DFT results

Sc2Ni3Si (P63/mmc) was studied in r²SCAN, where its share of sunlight that a flat surface absorbs equals 40 %, its plasmonic quality −ε1/ε2 at 633 nm equals 0.02, its reflectance at 633 nm equals 55 %, its transmittance of daylight through a film 10 nm thick equals 21 %, its contrast of the reflectance between polarisations at 633 nm equals 2 points and its mean ε2 of the transitions between bands from 800 to 2500 nm equals 42.0.
MnReTi (#164) was studied in r²SCAN, where its share of sunlight that a flat surface absorbs equals 38 %, its plasmonic quality −ε1/ε2 at 633 nm equals 0.00, its reflectance at 633 nm equals 65 %, its transmittance of daylight through a film 10 nm thick equals 11 %, its contrast of the reflectance between polarisations at 633 nm equals 3 points and its mean ε2 of the transitions between bands from 800 to 2500 nm equals 33.9.
Within r²SCAN, Al3Cu2 (#164) is found to have a share of sunlight that a flat surface absorbs of 37 %, a plasmonic quality −ε1/ε2 at 800 nm of 0.00, a reflectance at 800 nm of 60 %, a transmittance of daylight through a film 10 nm thick of 16 % and a contrast of the reflectance between polarisations at 800 nm of 13 points.
MoHf2B6 (#166) was studied in r²SCAN, where its share of sunlight that a flat surface absorbs equals 41 %, its plasmonic quality −ε1/ε2 at 633 nm equals 0.00, its reflectance at 633 nm equals 52 %, its contrast of the reflectance between polarisations at 633 nm equals 2 points and its ratio of the second-greatest to the greatest of the three principal plasma energies equals 1.
Within r2SCAN+rVV10, Pb2Pd3Te2 (#59) is found to have a share of sunlight that a flat surface absorbs of 47 %, a plasmonic quality −ε1/ε2 at 1064 nm of 0.03, a reflectance at 1064 nm of 56 %, a transmittance of daylight through a film 10 nm thick of 24 %, a contrast of the reflectance between polarisations at 1064 nm of 20 points and a ratio of the second-greatest to the greatest of the three principal plasma energies of 0.93.
Within r²SCAN, Ni2P (#225) is found to have a share of sunlight that a flat surface absorbs of 37 %, a plasmonic quality −ε1/ε2 at 633 nm of 0.40, a reflectance at 633 nm of 50 %, a contrast of the reflectance between polarisations at 633 nm of 0 points, a ratio of the second-greatest to the greatest of the three principal plasma energies of 1 and a transmittance of daylight through a film 10 nm thick of 42 %.
YRh2 (Fd-3m) was studied in r²SCAN, where its share of sunlight that a flat surface absorbs equals 33 %, its plasmonic quality −ε1/ε2 at 250 nm equals 0.29, its reflectance at 250 nm equals 46 %, its transmittance of daylight through a film 10 nm thick equals 19 % and its contrast of the reflectance between polarisations at 250 nm equals 0 points.
Within r²SCAN, LiMgSn4 (I4/mcm) is found to have a share of sunlight that a flat surface absorbs of 20 % and a transmittance of daylight through a film 10 nm thick of 22 %.
IrPd2Te6 (#162) was studied in r2SCAN+rVV10, where its share of sunlight that a flat surface absorbs equals 37 %, its ratio of the second-greatest to the greatest of the three principal plasma energies equals 1 and its mean absorption of a small sphere in water from 400 to 700 nm equals 15.6 μm² per μm³.
Ca3Ga2Ge (Cmcm) was studied in r2SCAN+rVV10, where its share of sunlight that a flat surface absorbs equals 53 %, its plasmonic quality −ε1/ε2 at 633 nm equals 0.00, its reflectance at 633 nm equals 46 %, its transmittance of daylight through a film 10 nm thick equals 28 % and its contrast of the reflectance between polarisations at 633 nm equals 13 points.
Ta2Te (#129) was studied in r2SCAN+rVV10, where its share of sunlight that a flat surface absorbs equals 48 %, its plasmonic quality −ε1/ε2 at 633 nm equals 0.00, its reflectance at 633 nm equals 53 %, its transmittance of daylight through a film 10 nm thick equals 22 % and its contrast of the reflectance between polarisations at 633 nm equals 5 points.
Within r²SCAN, Ir2SrBa3 (#164) is found to have a share of sunlight that a flat surface absorbs of 63 % and a transmittance of daylight through a film 200 nm thick of 0.0 %.